We ran r2SCAN+D3(BJ) on RbSi (#156) and found that its N(E) within ~0.2 eV of E_F is 0.317 states/eV per atom and its average electron speed at the Fermi level is 3.651 10⁵ m/s. We ran PBEsol on K4Pd2Te3Se (#8) and found that its polycrystalline transverse sound velocity is 1.568 km/s and its θ_D from elastic constants is 167.1 K. When Ti3NbC2N2 (#99) is calculated with optB86b-vdW, the N(E) within ~0.2 eV of E_F is 0.393 states/eV per atom. We ran HSE06 on CaCuZn2 (#160) (remark: without LO-TO splitting) and found that its highest optical phonon frequency at Γ is 207 cm^-1. When PbGe4SiN8 (#160) is calculated with PBEsol (remark: doubtful), the static dielectric constant is 18.8. When InGeAlTe3 (#156) is calculated with LAK (remark: doubtful: it relaxed to a cell whose proportions differ from the given one's by over 8%), the average volume per atom is 33.2 A^3/atom. When Ca2AsPS6 (#146) (+0.5% (0001) biaxial strain) is calculated with HSE06+D3, the computed energy band gap is 3.45 eV. We ran LDA on CaRhP (#187) (remark: doubtful) and found that its N(E) within ~0.2 eV of E_F is 0.699 states/eV per atom. When KCd2AlS4 (#121) is calculated with PBEsol, the computed energy band gap is 1.39 eV. When Sr2Sb2O2S3 (#12) (+2.4% (001) biaxial strain) is calculated with PBEsol+D3, the strain-induced change in total energy is 8.904 meV per atom and the mean in-plane stress σ_∥ (positive = tensile) is 2.713 GPa. When NiAs-type BaO (#194) (-3% (11-20) biaxial strain) is calculated with PBEsol, the strain-induced change in total energy is 14.58 meV per atom and the mean in-plane stress σ_∥ (positive = tensile) is -3.860 GPa. We ran HSE06+BSE on rhombohedral LaGaO3 (+3.6% uniaxial deformation along [1-100], cell otherwise fixed) and found that its RI at 589 nm (incl. excitons) is 2.203. We ran rev-vdW-DF2 on W2SnS3Se3 (Cm) and found that its computed energy band gap is 0.38 eV. When ZnSiPSb (#9) (+0.75% (001) biaxial strain) is calculated with PBEsol (remark: without LO-TO splitting), the highest optical phonon frequency at Γ is 454 cm^-1. When In4PN2Sb (#115) is calculated with LDA, the average volume per atom is 21.4 A^3/atom. When Ir2AuZn3 (P4/mmm) is calculated with PBEsol, the resistivity–mean free path product in the basal plane is 11.27 10⁻¹⁶ Ω m², the ρλ along the c-axis is 20.66 10⁻¹⁶ Ω m² and the ν (Hill average) is 0.350.